formula, case, method, remark, core-level Ti 2p3/2 binding-energy shift (relative to Ti bonded to 3 N and 5 C in gaseous TiCp(NMe2)3) [eV], initial-state part of the Ti 2p3/2 shift (relative to Ti bonded to 3 N and 5 C in gaseous TiCp(NMe2)3) [eV], final-state (screening) part of the Ti 2p3/2 shift (relative to Ti bonded to 3 N and 5 C in gaseous TiCp(NMe2)3) [eV]
hydroxylated (001) face of anatase-phase TiO2 bearing 4.7 terminal OH groups per square nanometer, "Ti atom (in C7H11NTi; bonded to N and 5 C, and to 2 O of the surface) of the adsorbed product of the step O-H* + O-Ti(C5H5)(NMe2)2* → (O)2Ti(C5H5)(NMe2)* + HNMe2 (earlier: TiCp(NMe2)3 binds at O-H and loses NMe2 as HNMe2), surface concentration Γ = 0.78 nm⁻²", r2SCAN ΔSCF on r2SCAN+rVV10 geometries, not checked against measurements; the real surface's full reconstruction is left out; the product may have lower forms; less sure for a transition metal in a compound, 1.19, 1.89, -0.70